DFT results

DFT-r2SCAN gives HfMn11B [P1] an energy of formation of 0.0 eV/atom. DFT-r2SCAN gives La2CeN3 [C2/c] an energy of formation of -1.6 eV/atom. DFT-r2SCAN predicts that MnFePt3 [C2/c] has an energy of formation of -0.4 eV/atom. DFT-r2SCAN predicts that Zr2VCo3 [P63/mmc] has an energy of formation of -0.2 eV/atom. DFT-r2SCAN predicts that RbHo(SO4)2 [P-3] has an energy of formation of -2.3 eV/atom. DFT-r2SCAN gives La3RuAl3Sn2 [P-62m] an energy of formation of -0.7 eV/atom. DFT-r2SCAN predicts that Na2Ru(NO)(NO2)4(OH)·2H2O [C2/m] has an energy of formation of -0.8 eV/atom. DFT-r2SCAN predicts that Sr2AgAu [Pmc21] has an energy of formation of -0.6 eV/atom. DFT-r2SCAN predicts that Nd4N2S3 [C2/m] has an energy of formation of -2.1 eV/atom. DFT-r2SCAN predicts that Nb4C3S [P63/mmc] has an energy of formation of -0.8 eV/atom. r²SCAN+U predicts that Cu2SnF8 [C2/m] has an energy of formation of -2.2 eV/atom. DFT-r2SCAN predicts that YAlB4 [Pbam] has an energy of formation of -0.5 eV/atom.